Computed values

Task: estimate the DD-PBE0 on HSE06 geometries result for a nearest-neighbor Ge_Zr–Ge_Zr pair in monoclinic ZrO2 (charge +1, spin 1/2, about Ci symmetry, nucleus: Zr with 7 O at 2.04 to 2.29 Å, 4.81 Å from the atom with the most spin, mean of 2 alike) (remark: the isotropic part is numerically unsure by about 3 MHz; the isotropic part lacks core polarization).
Answer: ⁹¹Zr isotropic hyperfine coupling constant 0.61 MHz